Simulation summary

Pd2P [Cmc21], Te substituting for P (9-fold site), 25% Te | LDA | density of states within about 0.4 eV of the Fermi energy 0.359 states/eV per atom
Cs2LiCoC6N6 [Fm-3m], neutral N-on-C antisite, 32-atom cell | HSE06 | theoretical largest energy gap near the Fermi level 3.122 eV | theoretical electronic gap between occupied and empty levels 3.122 eV | total spin magnetic moment of the cell 1 Bohr magnetons | maximum spin magnetic moment on a single atom 0.758 Bohr magnetons
YSb7 (yttrium antimonide) [Pm, no. 6], far pair | vdW-DF3-opt1 (remark: doubtful: it includes the strain energy of another functional's geometry) | energy of the pair relative to the two isolated defects -0.339 eV
Y5Pt4 intermetallic [C2/m, no. 12] | SG4 | density of states within about 0.4 eV of the Fermi energy 0.717 states/eV per atom
B35 FeGe(10-11) surface, 10.6 Å film | HSE12s | density of states within about 0.2 eV of the Fermi energy 0.287 states/eV per atom | electron spin polarization in an energy window around E_F 3.37 % | maximum spin magnetic moment on a single atom 3.034 Bohr magnetons
BaPtAuBiSb [P2_1/m, no. 11] | r2SCAN | density of states within about 0.2 eV of the Fermi energy 0.341 states/eV per atom
CoCuIn3 intermetallic [P3m1, no. 156] | LDA | density of states within about 0.2 eV of the Fermi energy 0.388 states/eV per atom
MgAg2SiTeS3 [Cm] | HSE06 (remark: doubtful: it includes the strain energy of another functional's geometry) | MgAg2SiTe4–MgAg2SiS4 mixing energy (I-42m endmembers as reference) 24.16 meV per atom
K2VBr6 (potassium vanadium bromide) [Fm-3m, no. 225], (111)-oriented surface, 5.9 Å film | PBEsol | magnetization M 0.11 μ_B/atom
FeCo3 intermetallic [P-3m1, no. 164], (10-10)-oriented surface, 8.5 Å film | MEAM (force field) | surface energy per unit area 2.02 J m⁻²
Rh5Ni intermetallic, thin (110)-oriented layer, about 8 Å thick ({100} on the underlying cubic axes), with Pt for the outermost Ni | optB88-vdW | density of states within about 0.2 eV of the Fermi energy 1.964 states/eV per atom
Gd2S3 (gadolinium sulfide) [Pnma, no. 62], (001)-oriented surface, 15.1 Å film | HSE12 (remark: doubtful: it includes the strain energy of another functional's geometry) | surface energy per unit area 1.16 J m⁻²
Mg3La4Co2 intermetallic [P2/m, no. 10], neutral Va_La center (15-fold site), 36-atom cell | HSE06 | density of states within about 0.4 eV of the Fermi energy 0.684 states/eV per atom
BSeS [P-1] | r2SCAN+D3(BJ) | cell length a 4.125 Å | cell length b 5.692 Å | length of lattice vector c 6.270 Å
ScTiAg4 [P4/mmm] | PBEsol+DMFT | largest lasting magnetic moment of any d shell in the paramagnetic regime 0.593 Bohr magnetons | largest instantaneous d-electron local moment 1.770 Bohr magnetons
FeCo2 intermetallic [C2/m, no. 12], (110)-oriented surface, 13.6 Å film | r2SCAN | surface energy per unit area 2.74 J m⁻²
Y3RhGa3Sn2 intermetallic, thin (10-10)-oriented layer, about 12 Å thick (on the ordered crystal's own axes) | PBEsol | density of states within about 0.2 eV of the Fermi energy 0.517 states/eV per atom
Zr4C2TeSe(11-20) surface [P-6m2, no. 187], 8.7 Å film | LDA (remark: doubtful: it includes the strain energy of another functional's geometry) | surface energy per unit area 2.10 J m⁻²
Bi2Te3-type In2Te3, Zr_In center, 1 in 14 | HSE06+D3(BJ) | density of states within about 0.4 eV of the Fermi energy 0.162 states/eV per atom
LaTeSe2O(100) surface [P4/nmm, no. 129], 6.2 Å film | PBEsol | surface energy per unit area 0.63 J m⁻²
Sc2In2GaN5 (scandium indium gallium nitride) [R-3m, no. 166] | r2SCAN | theoretical largest energy gap near the Fermi level 2.101 eV | theoretical electronic gap between occupied and empty levels 2.101 eV
La2RuIr3 intermetallic [P6_3/mmc, no. 194] | r2SCAN | cell length a 5.453 Å | length of lattice vector c 8.843 Å | D_calc 13.93 g cm⁻³ | mean nearest-neighbor separation 2.863 Å | shortest interatomic distance d_min 2.713 Å
Ge2Si3 [I-4m2], Sn substituting for Si (site 2 of 3), 1 in 18 | r2SCAN | cell length a 3.936 Å | length of lattice vector c 27.82 Å | average of the 4 shortest interatomic distances from the doping site 2.550 Å | atomic volume change ΔΩ/Ω_0 2.059 %
Rb2AgRhCl6 (rubidium silver rhodium chloride), thin (10-10)-oriented layer, about 12 Å thick (on the ordered crystal's own axes), with Na for the outermost Rb | r2SCAN | theoretical minimum direct energy gap 1.741 eV
wurtzite ZnS, Hf_Zn center, 1 in 18 | HSE06 | theoretical largest energy gap near the Fermi level 3.131 eV | theoretical electronic gap between occupied and empty levels 0.079 eV | maximum spin magnetic moment on a single atom 1.104 Bohr magnetons [observed: undoped ZnS (2H, P63mc): band gap 3.91 eV (2 K, gap at Gamma)]
LiFePb2O6 (lithium iron lead oxide) [R3, no. 146] | r2SCAN (remark: doubtful: the run may have ended in a false, metastable or unconverged electronic or spin state) | density of states within about 0.4 eV of the Fermi energy 0.228 states/eV per atom | electron spin polarization in an energy window around E_F -68.12 % | maximum spin magnetic moment on a single atom 1.357 Bohr magnetons
Cs3BAs2(110) surface [C2/c, no. 15], 20.2 Å film | HSE06 | surface energy per unit area 0.16 J m⁻²
Zn2SiO4 [I-42d], Sn substituting for Zn, 1 in 8 | HSE06 | theoretical largest energy gap near the Fermi level 2.861 eV | theoretical electronic gap between occupied and empty levels 2.861 eV [observed: undoped Zn2SiO4 (willemite, R-3): band gap 5.4 eV]
SrAu2ZnSn intermetallic [I-4m2, no. 119] | r2SCAN | density of states within about 0.4 eV of the Fermi energy 0.418 states/eV per atom
TiZn3 intermetallic [P6_3/mmc, no. 194] | HSE06 | density of states within about 0.2 eV of the Fermi energy 0.350 states/eV per atom
orthorhombic perovskite BaHfS3(001) surface, 10.4 Å film | r2SCAN (remark: doubtful: it includes the strain energy of another functional's geometry) | surface energy per unit area 0.65 J m⁻²
perovskite ZnGeO3 [Pnma, no. 62], Ag_Ge center, 1 in 8 | GW (G0W0@r2SCAN) (remark: doubtful) | theoretical largest energy gap near the Fermi level 1.568 eV